DFT results

r²SCAN gives orthorhombic YSnGe (Cmcm) an unscreened intraband plasma energy of 5.25 eV, a minimum Drude plasma frequency over polarization directions of 3.23 eV, a first (lowest) plasmon energy of 14.71 eV, a −ε′/ε″ (633 nm) of 0.11, an α_s (opaque sample) of 41 % and a daylight transmittance of a 10 nm film of 28 %.
r²SCAN predicts that Ca2RhCuN (P4/mmm) has an unscreened intraband plasma energy of 4.64 eV, a minimum Drude plasma frequency over polarization directions of 2.67 eV, a first (lowest) plasmon energy of 11.16 eV, a −ε′/ε″ (633 nm) of 0.26, an α_s (opaque sample) of 41 % and a daylight transmittance of a 10 nm film of 33 %.